r²SCAN predicts that Nb1 Pt12 Y3 [P4/mmm] has a plasma frequency ωp of 3.39 eV, a vF,rms of 4.19 ×10⁵ m/s, an interconnect figure of merit ρλ of 20.7 ×10⁻¹⁶ Ω m², a smallest intraband plasma frequency of 3.36 eV, a largest intraband plasma frequency of 3.41 eV and a ρλ product along the best axis of 20.2 ×10⁻¹⁶ Ω m².